Calculated properties

When calcium magnesium zinc fluoride (CaMgZnF6) (space group P-31c) is calculated with r²SCAN, the mean force-constant self-term for Ca is 141 N/m, the mean force-constant self-term for Mg is 207 N/m, the mean force-constant self-term for Zn is 192 N/m and the mean force-constant self-term for F is 108 N/m.
We ran r²SCAN+rVV10 on RbLi(NH2)2 (space group Pnma) and found that its mean force-constant self-term for Rb is 41 N/m, its mean force-constant self-term for Li is 75 N/m, its mean force-constant self-term for N is 496 N/m and its mean force-constant self-term for H is 246 N/m.
We ran r²SCAN+U on magnesium nickel oxide (MgNiO2) (space group P4/mmm) and found that its mean force-constant self-term for Mg is 185 N/m, its mean force-constant self-term for Ni is 211 N/m and its mean force-constant self-term for O is 191 N/m.
When Ti(SO3)2 (space group P2_1/c) is calculated with r²SCAN+U, the mean force-constant self-term for Ti is 343 N/m, the mean force-constant self-term for S is 644 N/m and the mean force-constant self-term for O is 277 N/m.
When Na6Pb3P4S16 (space group R3m) is calculated with r²SCAN, the mean force-constant self-term for Na is 25 N/m, the mean force-constant self-term for Pb is 64 N/m, the mean force-constant self-term for P is 362 N/m and the mean force-constant self-term for S is 135 N/m.
When sodium lithium lead oxide (Na3LiPb2O6) (space group C2/m) is calculated with r²SCAN, the mean force-constant self-term for Na is 60 N/m, the mean force-constant self-term for Li is 31 N/m, the mean force-constant self-term for Pb is 341 N/m and the mean force-constant self-term for O is 140 N/m.
When strontium thorium hydride (Sr2ThH8) (space group Immm) is calculated with r²SCAN, the mean force-constant self-term for Sr is 100 N/m, the mean force-constant self-term for Th is 243 N/m and the mean force-constant self-term for H is 49 N/m.
We ran r²SCAN on intermetallic SmAuSn (space group P6_3mc) and found that its mean force-constant self-term for Sm is 108 N/m, its mean force-constant self-term for Au is 79 N/m and its mean force-constant self-term for Sn is 122 N/m.
When Cu3TaTe2S2 (space group Cmm2) is calculated with r²SCAN, the mean force-constant self-term for Cu is 70 N/m, the mean force-constant self-term for Ta is 364 N/m, the mean force-constant self-term for Te is 141 N/m and the mean force-constant self-term for S is 157 N/m.
We ran r²SCAN on tantalum oxide (Ta2O5) (space group Pmmn) and found that its mean force-constant self-term for Ta is 526 N/m and its mean force-constant self-term for O is 242 N/m.
We ran r²SCAN on Zn3Mo2O9 (space group P21/m) and found that its mean force-constant self-term for Zn is 158 N/m, its mean force-constant self-term for Mo is 976 N/m and its mean force-constant self-term for O is 256 N/m.
When sodium lead lanthanum sulfide (NaPb2LaS4) (space group I4/mmm) is calculated with r²SCAN+rVV10, the mean force-constant self-term for Na is 29 N/m, the mean force-constant self-term for Pb is 60 N/m, the mean force-constant self-term for La is 108 N/m and the mean force-constant self-term for S is 66 N/m.
We ran r²SCAN on cesium aluminum fluoride (CsAlF4) (space group P-62m) and found that its mean force-constant self-term for Cs is 40 N/m, its mean force-constant self-term for Al is 386 N/m and its mean force-constant self-term for F is 145 N/m.
We ran r²SCAN+rVV10 on silver scandium selenide (AgSc5Se8) (space group F-43m) and found that its mean force-constant self-term for Ag is 64 N/m, its mean force-constant self-term for Sc is 123 N/m and its mean force-constant self-term for Se is 109 N/m.
When Mn3B4 (space group Immm) is calculated with r²SCAN, the mean force-constant self-term for Mn is 237 N/m and the mean force-constant self-term for B is 250 N/m.
We ran r²SCAN+rVV10 on cadmium zinc selenide (Cd2ZnSe3) (space group Imm2) and found that its mean force-constant self-term for Cd is 92 N/m, its mean force-constant self-term for Zn is 94 N/m and its mean force-constant self-term for Se is 126 N/m.
We ran r²SCAN on calcium palladium iridium oxide (CaPdIrO6) (space group P-31c) and found that its mean force-constant self-term for Ca is 100 N/m, its mean force-constant self-term for Pd is 575 N/m, its mean force-constant self-term for Ir is 707 N/m and its mean force-constant self-term for O is 225 N/m.
We ran r²SCAN on calcium silver ruthenium oxide (Ca2AgRuO6) (space group R3) and found that its mean force-constant self-term for Ag is 177 N/m, its mean force-constant self-term for Ca is 120 N/m, its mean force-constant self-term for Ru is 465 N/m and its mean force-constant self-term for O is 158 N/m.
We ran r²SCAN on Pa6NpN12 (space group R-3) and found that its mean force-constant self-term for Pa is 339 N/m, its mean force-constant self-term for Np is 493 N/m and its mean force-constant self-term for N is 169 N/m.
When aeschynite-type YCrWO6 is calculated with r²SCAN+U, the mean force-constant self-term for Y is 212 N/m, the mean force-constant self-term for Cr is 354 N/m, the mean force-constant self-term for W is 669 N/m and the mean force-constant self-term for O is 242 N/m.
We ran r²SCAN+U on AlVAsO6 (space group P42nm) and found that its mean force-constant self-term for Al is 297 N/m, its mean force-constant self-term for V is 412 N/m, its mean force-constant self-term for As is 514 N/m and its mean force-constant self-term for O is 284 N/m.
We ran r²SCAN+rVV10 on barium indium gallium sulfide (Ba2InGaS5) (space group Cmc2_1) and found that its mean force-constant self-term for Ba is 82 N/m, its mean force-constant self-term for In is 114 N/m, its mean force-constant self-term for Ga is 165 N/m and its mean force-constant self-term for S is 104 N/m.
When Ba2YCu3O7 (space group Pmmm) is calculated with r²SCAN, the mean force-constant self-term for Ba is 108 N/m, the mean force-constant self-term for Y is 164 N/m, the mean force-constant self-term for Cu is 231 N/m and the mean force-constant self-term for O is 132 N/m.
We ran r²SCAN on NaCrSeS (space group R3m) and found that its mean force-constant self-term for Na is 37 N/m, its mean force-constant self-term for Cr is 168 N/m, its mean force-constant self-term for Se is 121 N/m and its mean force-constant self-term for S is 117 N/m.
We ran r²SCAN+rVV10 on Sr2SiTe2S2 (space group P21/m) and found that its mean force-constant self-term for Sr is 57 N/m, its mean force-constant self-term for Si is 252 N/m, its mean force-constant self-term for Te is 85 N/m and its mean force-constant self-term for S is 134 N/m.
When BiCo2BP2O10 (space group P2_1/m) is calculated with r²SCAN+U, the mean force-constant self-term for Bi is 215 N/m, the mean force-constant self-term for Co is 163 N/m, the mean force-constant self-term for B is 461 N/m, the mean force-constant self-term for P is 1000 N/m and the mean force-constant self-term for O is 344 N/m.
We ran r²SCAN on lithium strontium nitride (LiSrN) (space group P4_2/mmc) and found that its mean force-constant self-term for Li is 74 N/m, its mean force-constant self-term for Sr is 109 N/m and its mean force-constant self-term for N is 104 N/m.
When lead zirconium oxide (PbZrO3) (space group R-3) is calculated with r²SCAN+rVV10, the mean force-constant self-term for Pb is 130 N/m, the mean force-constant self-term for Zr is 342 N/m and the mean force-constant self-term for O is 164 N/m.
We ran r²SCAN on bismuth indium iridium oxide (BiInIrO6) (space group P-31c) and found that its mean force-constant self-term for Bi is 106 N/m, its mean force-constant self-term for In is 256 N/m, its mean force-constant self-term for Ir is 681 N/m and its mean force-constant self-term for O is 180 N/m.
When cesium manganese iodide (Cs3MnI5) (space group I4/mcm) is calculated with r²SCAN+U+rVV10, the mean force-constant self-term for Cs is 22 N/m, the mean force-constant self-term for Mn is 97 N/m and the mean force-constant self-term for I is 39 N/m.
When K4GeO4 (space group P-1) is calculated with r²SCAN, the mean force-constant self-term for K is 50 N/m, the mean force-constant self-term for Ge is 552 N/m and the mean force-constant self-term for O is 177 N/m.
We ran r²SCAN on strontium manganese platinum oxide (SrMnPtO6) (space group P312) and found that its mean force-constant self-term for Sr is 81 N/m, its mean force-constant self-term for Mn is 378 N/m, its mean force-constant self-term for Pt is 733 N/m and its mean force-constant self-term for O is 210 N/m.